## monoclinic hafnium dioxide, pair made of a Lu-on-Hf substitution and a Nb-on-Hf substitution, charge -1, spin 1/2, about C1 symmetry, nucleus: Hf with 7 O at 2.01 to 2.27 Å, 3.4 Å from the atom with the most spin
PBEsol on HSE06 geometries results
remark: hardly checked against measurements for such a metal; the isotropic part lacks core polarization
isotropic hyperfine coupling constant of ¹⁷⁷Hf: 5.11 MHz
dipolar ¹⁷⁷Hf hyperfine coupling constant T (A∥ = a_iso + 2T): 0.61 MHz